First-principles data

At the transition-state theory on r2SCAN+rVV10 level, the reaction OH* + BuSH → SBu* + H2O (BuSH = butanethiol) on amorphous WO3 with 4.1 OH per nm² (a model of tungsten's native oxide) (1.46 nm² cell, gas at 10 Pa) (remark: this method missed its lab check on sticking probabilities; an upper limit; from a constrained structure, not a true saddle; one patch of a glass that a learned potential made; with estimated vibrations) shows an Arrhenius Ea of the reaction from the adsorbed state at 250 °C of 1.39 eV, a log10(A / s⁻¹) for the reaction from the adsorbed state at 250 °C of 12.9, a log10 of the rate constant from the adsorbed state in s⁻¹ at 250 °C of -0.4 and a log10 of the probability of reaction per gas-surface collision at 250 °C of -10.2.